Calculated properties

formula	space group	system	functional	result
Ga3AlPAs3	R3m	+2.4% biaxial strain in the (11-20) plane, other dimensions held	PET-OMAD-S (machine-learned potential)	energy relative to the unstrained cell 12.36 meV/atom; mean in-plane stress, positive in tension 3.564 GPa
Mg3N2	P63/mmc	-2.25% biaxial strain in the (0001) plane, other dimensions held	SevenNet-0 (machine-learned potential)	energy relative to the unstrained cell 13.49 meV/atom; mean in-plane stress, positive in tension -7.876 GPa
GaAl₃As₃Sb	P3m1	+2.4% biaxial strain in the (0001) plane	PBEsol	energy relative to the unstrained cell 12.07 meV/atom; mean in-plane stress, positive in tension 3.177 GPa
gallium nitride	-	-2.4% uniaxial strain along [1-100]	PBEsol	energy relative to the unstrained cell 5.951 meV/atom; uniaxial stress, positive in tension -6.828 GPa
Cd₅ZnSSe₅	R3	+0.5% biaxial strain in the (0001) plane	PET-OMAD-S (machine-learned potential)	energy relative to the unstrained cell 0.345 meV/atom; mean in-plane stress, positive in tension 0.431 GPa
zinc-blende ZnSe	F-43m	+1.12% shear strain between [110] and [001]	Stillinger-Weber (force field)	energy relative to the unstrained cell 0.269 meV/atom; shear stress 0.339 GPa
Ta₂Co	I4/mcm	+1% biaxial strain in the (110) plane	PET-OMAD-S (machine-learned potential)	energy relative to the unstrained cell 2.207 meV/atom; mean in-plane stress, positive in tension 2.333 GPa
BAl₂N₃	Cc	-2% biaxial strain in the (100) plane	PET-MAD-S 1.6 (machine-learned potential)	energy relative to the unstrained cell 13.54 meV/atom; mean in-plane stress, positive in tension -13.02 GPa